orthorhombic CsAgCl₂ by PBEsol -> theoretical least direct gap 2.63 eV
BaPb₂F₆ (P3̄m1) by PBE0 -> theoretical least direct gap 6.88 eV, theoretical band gap with spin-orbit coupling 6.38 eV, density 6.71 g/cm³, energy above competing phases 4 meV/atom